| formula | symmetry | theory | result |
|---|---|---|---|
| Nb9O21(PO4) | I-4 | r2SCAN meta-GGA | hole eff. mass (ab plane) 4.9 m_e; hole mass parallel to the c-axis 2.2 m_e |
| Eu2(C4O4)2(C2O4)·4H2O | P21/c | r2SCAN+rVV10 | b-axis hole effective mass 13 m_e; m* of holes at 13° from the normal to (001) 13 m_e; hole effective mass at 13° from the a axis 16 m_e |
| Ag(BF$_4$)$_3$ | R3c | r2SCAN meta-GGA | hole mass parallel to the c-axis 18 m_e |
| K$_5$AmO$_6$ | C2/m | r2SCAN meta-GGA | a-axis hole effective mass 6.5 m_e; effective mass of holes along c* 10 m_e; b-axis hole effective mass 23 m_e |
| KIn(CO$_3$)$_2$ | R-3 | r2SCAN meta-GGA | hole eff. mass (ab plane) 3.9 m_e; hole mass parallel to the c-axis 43 m_e |
| Ba$_4$LuSbO$_8$ | Cmmm | r2SCAN meta-GGA | b-axis hole effective mass 2.1 m_e; a-axis hole effective mass 11 m_e; hole mass parallel to the c-axis 12 m_e |
| C$_{13}$H$_{17}$ClN$_2$O | P-1 | r2SCAN+rVV10 | hole eff. mass (4° from [10−1]) 3.6 m_e; effective mass of holes at 21° to the ac-plane normal 24 m_e |
| MnGa$_2$Se$_2$S$_2$ | P1 | r2SCAN meta-GGA | valence-band hole effective mass at an angle of 17° to c 1.1 m_e; hole effective mass at 8° from the a axis 1.6 m_e; effective mass of holes at 2° to the ac-plane normal 20 m_e |
| Sr$_2$ZnPdO$_5$ | Cmc2$_1$ | r2SCAN meta-GGA | a-axis hole effective mass 1.8 m_e; hole mass parallel to the c-axis 2.8 m_e; b-axis hole effective mass 3.0 m_e |
| C$_6$H$_{12}$PN$_3$S | R3m | r2SCAN+rVV10 | hole eff. mass (ab plane) 3.7 m_e; hole mass parallel to the c-axis 2.2 m_e |
| C$_9$H$_{10}$ClN$_3$O | P-1 | r2SCAN+rVV10 | hole effective mass at 4° from the a axis 3.1 m_e; effective mass of holes at 14° to the ac-plane normal 15 m_e; m* of holes at 18° from the normal to (001) 31 m_e |
| C$_{26}$H$_{24}$CuF$_2$N$_4$O$_8$ | P-1 | r2SCAN+rVV10 | hole effective mass at 12° from the b axis 35 m_e |
| SrAgScTe$_2$Se | Cmcm | r2SCAN+rVV10 | a-axis hole effective mass 0.20 m_e; b-axis hole effective mass 0.63 m_e; hole mass parallel to the c-axis 1.2 m_e |
| SrSnS$_3$ | R-3 | r2SCAN+rVV10 | hole eff. mass (ab plane) 2.1 m_e; hole mass parallel to the c-axis 3.0 m_e |
| Sr$_2$CdBiAs | Cmc2$_1$ | r2SCAN+rVV10 | a-axis hole effective mass 0.10 m_e; b-axis hole effective mass 0.44 m_e; hole mass parallel to the c-axis 0.75 m_e |
| Mg$_2$NF | R-3m | r2SCAN meta-GGA | hole eff. mass (ab plane) 1.2 m_e |
| Ag$_6$Se$_2$S | C2/c | r2SCAN meta-GGA | hole effective mass at 2° from the a axis 0.21 m_e; b-axis hole effective mass 0.68 m_e; m* of holes at 2° from the normal to (001) 0.98 m_e |
| Cs2KVI6 | C2/m | r2SCAN+U+rVV10 | b-axis hole effective mass 0.79 m_e; hole mass parallel to the c-axis 2.0 m_e; hole effective mass along a* 39 m_e |
| SrCaAg2Cl6 | R3 | r2SCAN+rVV10 | hole eff. mass (ab plane) 2.0 m_e; hole mass parallel to the c-axis 1.3 m_e |
| Sr$_2$CaMoO$_6$ | C2/m | r2SCAN meta-GGA | hole eff. mass (12° from [10−1]) 2.2 m_e; hole eff. mass (23° from [101]) 5.7 m_e; b-axis hole effective mass 5.7 m_e |
| Tl$_3$Mg$_2$MnCl$_9$ | P-3m1 | r2SCAN+U+rVV10 | hole eff. mass (ab plane) 1.7 m_e; hole mass parallel to the c-axis 8.1 m_e |
| wattersite (Hg$_5$CrO$_6$) | - | r2SCAN+U | hole eff. mass (21° from [101]) 1.2 m_e; hole eff. mass (8° from [10−1]) 2.2 m_e; b-axis hole effective mass 2.2 m_e |
| NaMg$_2$RuH$_7$ | P6$_3$/mmc | r2SCAN meta-GGA | hole eff. mass (ab plane) 15 m_e; hole mass parallel to the c-axis 29 m_e |
| RuBi$_4$Br$_2$ | C2/m | r2SCAN+rVV10 | b-axis hole effective mass 1.1 m_e |